Calculated properties

Calculations on the (Al$_{Hf}$–Nb$_{Hf}$) defect complex in monoclinic hafnia [P2$_{1}$/c] (charge +1, spin 1/2, about C1 symmetry, nucleus: Hf with 7 O at 2.03 to 2.28 Å, 2.28 Å from the atom with the most spin) with PBEsol on HSE06 geometries (remark: a lower, rearranged state exists; the isotropic part lacks core polarization) yield a ¹⁷⁷Hf isotropic hyperfine parameter a$_{iso}$ of -12.6 MHz and an axial part (A∥ − A$_{iso}$)/2 of the ¹⁷⁷Hf hyperfine tensor of -0.49 MHz.